DFT results

formula & space group & case & method & remark & result \\
\hline
rock salt GaN with Li on 2.08% of the cation sites and Zr on 4.17% of the cation sites & - & stress-free, one quasi-random Ga45Zr2LiN48 cell & r2SCAN+rVV10 & - & effective coordination number of N 5.9; mean bond length of N 2.113 Å \\
amorphous SiO2 with 4.1 OH per nm² & - & reaction O-[C3H9Si]* + HfCp(OMe)3 → O-Hf(C5H5)(OMe)2* + [C3H9Si]OMe (HfCp(OMe)3 = (cyclopentadienyl)trimethoxohafnium) at a full inhibitor layer of (dimethylamino)trimethylsilane (bound by SiMe3(NMe2) + H* → SiC3H9* + C2H7N; 2.8 per nm²), less one molecule per cell,, 1.45 nm² cell & r2SCAN+rVV10 & not checked against measurements; an unconfirmed saddle; one patch of a glass that a learned potential made; the slab has a lower form & transition-state energy (relative to the separated reactants) 0.92 eV; activation barrier (from the adsorbed state) 1.68 eV \\
RuO(EtCp) adsorbed on Ru(0001) & - & - & RPBE//rev-vdW-DF2 & the same calculation in rev-vdW-DF2 missed its lab check & formation energy (against Ru(s), CH4(g), H2O(g) and H2(g)) 8.23 eV \\
gas-phase dissociation Si(CH2tBu)Cl3⁻ → Si(CH2tBu)Cl2⁻ + Cl & - & - & ωB97M-V//ωB97X-D3(BJ) & not checked against measurements & dissociation energy at 0 K 2.78 eV \\
the reaction SiBr2Cl2* → SiBr2Cl* + Cl* on Si-terminated tetragonal MoSi2(112) & - & - & optB88-vdW//rev-vdW-DF2 & the same calculation in rev-vdW-DF2 missed its lab check & activation barrier from the adsorbed reactant 0.68 eV; energy of the transition state relative to the gas-phase reactant 0.08 eV \\
non-defect O atom near the interface of a-InGaZnO$_{4}$ with an a-Al$_{2}$O$_{3}$ overlayer & - & 3.2 Å into the amorphous Al2O3 from interface 1, total charge +1, reaction: O-H → H on another O, sought towards the channel's middle & HISS + transition-state theory with a kT/h prefactor & one path at one site in one model; not checked against measurements & log10 of the zero-point-corrected forward rate per second (at 125 °C) 4.5; log10 of the zero-point-corrected forward rate per second (at 400 °C) 8.1 \\
free pair of neutral niobium and thallium atoms & - & lowest-lying state found, unrestricted orbitals & scalar-relativistic MP2 & unlike r2SCAN's & net number of unpaired spins (1 Å apart) 0.00 \\
underdense amorphous InGaZnO$_{4}$ of density 5.53 g/cm³ & - & O atom (bonded to 1 In, 1 Ga and 1 Zn; 2.98 Å from the defect) at an O vacancy (charge +2; the missing O was bonded to 3 Ga and 1 Zn; nearest metals Ga at 2.1 Å, Zn at 2.3 Å, Ga at 2.4 Å, Ga at 2.4 Å and Ga at 3.1 Å) & DFT (r2SCAN) & such values missed their lab check; a learned potential made the glass & quadrupole coupling C_Q of ¹⁷O 5.79 MHz; field-gradient asymmetry η 0.13 \\
the gas-phase reaction BCl2(NHiPr) → BHCl2 + HN=CMe2 & - & - & ωB97M(2)//PBE0-D3(BJ) & not checked against measurements & reaction enthalpy at 298 K 215.3 kJ/mol \\
removal of OH from gaseous TiO(OH)$_{2}$ to leave TiO(OH) & - & - & r2SCAN-D4//ωB97X-D3(BJ) & not checked against measurements & bond dissociation energy at 0 K 5.32 eV \\
Ta adatom on the C40 TaSi$_{2}$(10-10) slab terminated by a layer of Si atoms & - & lowest-energy displacement pattern found for the top atoms in the termination's own unit cell & DFT (r2SCAN) & not checked against measurements; its lowest form is Ta on Si's site plus Si adatom; a lower path may exist; uses lower magnetic states in which it wasn't relaxed; this form of the face wouldn't be stable in equilibrium & Vineyard attempt frequency (across [010]) 6.0 THz; magnitude of the saddle's imaginary frequency (across [010]) 1.6 THz \\
β-Si3N4 & P63/m & C on Si's site next to a vacancy of N, charge +3, Cs symmetry, local vibrational mode: the 2nd highest of 2 & HSE06 at r2SCAN's lattice & - & harmonic wavenumber 1251 cm-1 \\